- amorphous HfO₂ with 6.7×10¹⁴ OH/cm², reaction Hf(NMe2)4 → HfC8H24N4(H)* (in which the surface's O-H bond parts, with what it took from the surface in brackets; Hf(NMe2)4 = tetrakis(dimethylamido)hafnium) at a full inhibitor layer of p-toluidine (bound by toluidine + OH* → C7H8N* + H2O; 4.2 per nm²), less one molecule per cell,, cell footprint 1.19 nm², gas pressure set to 10 Pa: transition-state theory on ωB97M-V//r2SCAN+rVV10 (remark: not checked against measurements; one patch of a glass that a learned potential made; with estimated vibrations) Arrhenius activation energy of the surface reaction starting from the adsorbed state at 250 °C 0.61 eV, log10 of the rate constant from the adsorbed state in s⁻¹ at 250 °C 3.2, log10 of the backward rate constant (s⁻¹) at 250 °C 10.7, log10 of forward reaction events per site per second at 250 °C, disregarding the reverse reaction -2.1
- bare molybdenum(110), reaction [C8H17O3P]H* + MoCl5 → [C8H17O3P]MoCl4* + HCl at a full inhibitor layer of octylphosphonic acid (bound by OctPO3H2 → PC8H18O3* + ½ H2; 5.9 per nm²), less one molecule per cell,, cell footprint 1.54 nm², gas pressure set to 10 Pa: transition-state theory on rev-vdW-DF2//r2SCAN+rVV10 (remark: not checked against measurements; a higher saddle may lie on the way; each molecule is taken to wait as the bound ion; from a constrained structure, not a true saddle; the adsorbed precursor is ionized, so this holds only at about one per cell; the reference layer relaxed to a lower form; with estimated vibrations) Arrhenius activation energy of the surface reaction starting from the adsorbed state at 400 °C 1.63 eV, log10 of the rate constant from the adsorbed state in s⁻¹ at 400 °C -0.2
- bare NiSi(010), in the setting Pnma, whose b is the shortest axis, reaction MoO2Cl2 → MoOCl2* + O* at a full inhibitor layer of aniline (bound by aniline → C6H6N* + H*; 2.7 per nm²), less one molecule per cell,, 1.13 nm² cell, gas at 10 Pa: transition-state theory on r2SCAN+rVV10 (remark: not checked against measurements; the slab has a lower form; with estimated vibrations) Arrhenius activation energy of the surface reaction starting from the adsorbed state at 400 °C 0.92 eV, base-10 logarithm of the Arrhenius A factor for reaction from the adsorbed precursor state in s⁻¹ at 400 °C 13.2, log10 of the rate constant from the adsorbed state in s⁻¹ at 400 °C 6.3, log10 of the backward rate constant (s⁻¹) at 400 °C 10.6, log10 of forward reaction events per site per second at 400 °C, disregarding the reverse reaction 4.2
- amorphous Si₃N₄ surface with 4.3 NH₂ nm⁻² and 4.3 NH nm⁻², reaction [C2H4S2]H* + Hf(NMe2)4 → [C2H4S2]Hf(NMe2)3* + HNMe2 (Hf(NMe2)4 = tetrakis(dimethylamido)hafnium) at a full inhibitor layer of 1,2-ethanedithiol (bound by ethanedithiol + NH2* → C2H5S2* + NH3; 3.4 per nm²), less one molecule per cell,, cell footprint 1.16 nm², gas pressure set to 10 Pa: transition-state theory on rev-vdW-DF2//r2SCAN+rVV10 (remark: not checked against measurements; its edge-sharing tetrahedra may be unusually reactive; one patch of a glass that a learned potential made; the reference layer relaxed to a lower form; the slab has a lower form; with estimated vibrations) Arrhenius activation energy of the surface reaction starting from the adsorbed state at 250 °C 0.22 eV, log10 of the rate constant from the adsorbed state in s⁻¹ at 250 °C 11.0, log10 of the backward rate constant (s⁻¹) at 250 °C 8.7, log10 of the reaction probability per surface collision at 250 °C -2.5